Computed values

formula, symmetry, method, remark, result
MgO(100) (Fm-3m)/RbTmS2(0001) (R-3m), -, r2SCAN+rVV10 with HSE06 band edges, 4f levels left out, valence band offset (MgO relative to RbTmS2) -3.99 eV; conduction band offset (MgO relative to RbTmS2) -0.478 eV
IrAl3, P63/mmc, r2SCAN, -, energy released on reaction with solid magnesium 0.00 eV per Mg atom; first-step mass gain due to Mg uptake 0.0 %